We ran PBEsol on a (110) thin film of ScAg (about 7 Å thick, with La for the outermost Sc) and found that its mean distance to the nearest neighbour is 2.889 Å, its height between the outermost atoms is 5.866 Å and its distance from a replaced site to the nearest atom of the rest of the film is 3.017 Å.
When the (101) surface of Na4SSe [P4/mmm] (15.3 Å film) is calculated with r2SCAN, the mean distance to the nearest neighbour is 2.835 Å, the distance between the film's outermost nuclei is 13.26 Å and the shortest distance between two atoms is 2.786 Å.
We ran PBE on a (100) thin film of NiSb$_{2}$ (about 10 Å thick, with Pb for the outermost Sb) and found that its mean distance to the nearest neighbour is 2.516 Å, its height between the outermost atoms is 10.33 Å and its distance from a replaced site to the nearest atom of the rest of the film is 2.619 Å.
When a (100) slab of SnMg$_{2}$SiN$_{4}$ [I-4] (7.1 Å film) is calculated with PBEsol, the mean distance to the nearest neighbour is 1.855 Å, the distance between the film's outermost nuclei is 6.341 Å and the shortest distance between two atoms is 1.708 Å.
When a (10-10) slab of Nb$_{2}$C [P-3m1] (8.1 Å film) is calculated with PBE, the mean distance to the nearest neighbour is 2.148 Å, the distance between the film's outermost nuclei is 6.724 Å and the shortest distance between two atoms is 2.098 Å.
When a freestanding sheet of O1-CoO$_{2}$ (1 layer) is calculated with r2SCAN+D3(BJ), the mean distance to the nearest neighbour is 1.857 Å, the height between the outermost atoms is 1.873 Å and the lattice constant a is 2.777 Å.
We ran PBE on the (100) surface of ZrGa3 [I4/mmm] (5.9 Å film) and found that its mean distance to the nearest neighbour is 2.760 Å, its distance between the film's outermost nuclei is 3.926 Å and its shortest distance between two atoms is 2.751 Å.
When a sheet of ZnTiO2Cl2 [Pmm2] (1 layer) is calculated with PBE+D3(BJ), the mean distance to the nearest neighbour is 2.095 Å, the height between the outermost atoms is 5.413 Å, the lattice constant a is 3.341 Å and the lattice constant b is 3.714 Å.
When a (010) thin film of ordered TaAs$_{0.5}$P$_{0.5}$ (about 8 Å thick ({100} on the underlying tetragonal axes), with Ge for the outermost As) is calculated with LDA, the mean distance to the nearest neighbour is 2.503 Å, the height between the outermost atoms is 7.224 Å and the distance from a replaced site to the nearest atom of the rest of the film is 2.641 Å.
When a (001) slab of MnP-type PtSi (14.8 Å film) is calculated with PBEsol, the mean distance to the nearest neighbour is 2.409 Å, the distance between the film's outermost nuclei is 13.79 Å and the shortest distance between two atoms is 2.364 Å.
We ran PBE on a (100) thin film of AlMnGe (about 10 Å thick, with Fe for the outermost Mn) and found that its mean distance to the nearest neighbour is 2.488 Å, its height between the outermost atoms is 8.148 Å and its distance from a replaced site to the nearest atom of the rest of the film is 2.408 Å.
When the (100) surface of AgCu2Sn2 [C2/m] (11.6 Å film) is calculated with PBEsol, the mean distance to the nearest neighbour is 2.676 Å, the distance between the film's outermost nuclei is 10.56 Å and the shortest distance between two atoms is 2.595 Å.
We ran PBEsol on a (100) slab of BiIn [P4/nmm] (12.2 Å film) and found that its mean distance to the nearest neighbour is 3.127 Å, its distance between the film's outermost nuclei is 9.627 Å and its shortest distance between two atoms is 3.103 Å.
We ran PBEsol on a (11-20) slab of yuanjiangite (SnAu) (4.3 Å film) and found that its mean distance to the nearest neighbour is 2.733 Å and its distance between the film's outermost nuclei is 2.840 Å.
We ran PBEsol on a (100) slab of ordered W$_{0.6}$Mo$_{0.4}$Si$_{2}$ [C2/m] (8.3 Å film) and found that its mean distance to the nearest neighbour is 2.553 Å, its distance between the film's outermost nuclei is 7.896 Å and its shortest distance between two atoms is 2.514 Å.
We ran r2SCAN on the (010) surface of W3Mo2 [Fmmm] (4.5 Å film) and found that its mean distance to the nearest neighbour is 2.583 Å, its distance between the film's outermost nuclei is 2.160 Å and its shortest distance between two atoms is 2.512 Å.
We ran PBEsol on the (100) surface of IrCoSi2 [P21] (9.1 Å film) and found that its mean distance to the nearest neighbour is 2.312 Å, its distance between the film's outermost nuclei is 8.123 Å and its shortest distance between two atoms is 2.264 Å.
When a (11-20) slab of rhombohedral GeSe (15.7 Å film) is calculated with PBEsol, the mean distance to the nearest neighbour is 2.585 Å, the distance between the film's outermost nuclei is 13.75 Å and the shortest distance between two atoms is 2.509 Å.
When the (010) surface of InSn [C2/m] (11.3 Å film) is calculated with PBE, the mean distance to the nearest neighbour is 3.086 Å, the distance between the film's outermost nuclei is 8.586 Å and the shortest distance between two atoms is 3.060 Å.
We ran PBEsol on a (111) slab of cuprite-type Ag$_{2}$O (13.6 Å film) and found that its mean distance to the nearest neighbour is 2.040 Å, its distance between the film's outermost nuclei is 12.17 Å and its shortest distance between two atoms is 2.015 Å.
We ran PBEsol on the (111) surface of α′-Ag3In [Pm-3m] (7.2 Å film) and found that its mean distance to the nearest neighbour is 2.905 Å, its distance between the film's outermost nuclei is 5.169 Å and its shortest distance between two atoms is 2.898 Å.
When a (010) slab of NiPdGe [Amm2] (11.1 Å film) is calculated with PBE, the mean distance to the nearest neighbour is 2.400 Å, the distance between the film's outermost nuclei is 9.771 Å and the shortest distance between two atoms is 2.322 Å.
When a freestanding sheet of ZrSSe [P3m1] (2 layers) is calculated with PBE+D3(BJ), the mean distance to the nearest neighbour is 2.601 Å, the height between the outermost atoms is 8.960 Å and the mean spacing of the layers is 5.908 Å.
We ran PBEsol on the (100) surface of NiCu [C2/m] (8.1 Å film) and found that its mean distance to the nearest neighbour is 2.431 Å, its distance between the film's outermost nuclei is 6.147 Å and its shortest distance between two atoms is 2.395 Å.
When the (0001) surface of V2Mn [P-3m1] (10.4 Å film) is calculated with PBE (remark: doubtful), the mean distance to the nearest neighbour is 2.445 Å, the distance between the film's outermost nuclei is 9.151 Å and the shortest distance between two atoms is 2.420 Å.
We ran r2SCAN on a (010) slab of ordered Ga$_{0.2}$Al$_{0.8}$As [Cm] (8.0 Å film) and found that its mean distance to the nearest neighbour is 2.430 Å, its distance between the film's outermost nuclei is 6.497 Å and its shortest distance between two atoms is 2.418 Å.
We ran r2SCAN on the (010) surface of Al5PAs3Sb [Cm] (4.1 Å film) and found that its mean distance to the nearest neighbour is 2.374 Å, its distance between the film's outermost nuclei is 3.392 Å and its shortest distance between two atoms is 2.281 Å.
We ran PBE on a (10-10) thin film of Ni (about 9 Å thick, with Au for the outermost Ni) and found that its mean distance to the nearest neighbour is 2.471 Å, its height between the outermost atoms is 7.963 Å and its distance from a replaced site to the nearest atom of the rest of the film is 2.652 Å.
We ran PBE on a (100) slab of HgMn$_{2}$S$_{3}$ [Imm2] (4.1 Å film) and found that its mean distance to the nearest neighbour is 2.370 Å, its distance between the film's outermost nuclei is 2.484 Å and its shortest distance between two atoms is 2.342 Å.
When the (110) surface of antifluorite Li2S [Fm-3m] (6.1 Å film) is calculated with PBE, the mean distance to the nearest neighbour is 2.406 Å, the distance between the film's outermost nuclei is 3.986 Å and the shortest distance between two atoms is 2.388 Å.
When a (110) slab of Sc$_{2}$YN$_{3}$ [I4/mmm] (6.9 Å film) is calculated with PBEsol, the mean distance to the nearest neighbour is 2.205 Å, the distance between the film's outermost nuclei is 4.805 Å and the shortest distance between two atoms is 2.146 Å.
When a (100) slab of ordered Mg$_{0.5}$Zn$_{0.5}$O [Ama2] (4.9 Å film) is calculated with PBE, the mean distance to the nearest neighbour is 1.937 Å, the distance between the film's outermost nuclei is 3.328 Å and the shortest distance between two atoms is 1.914 Å.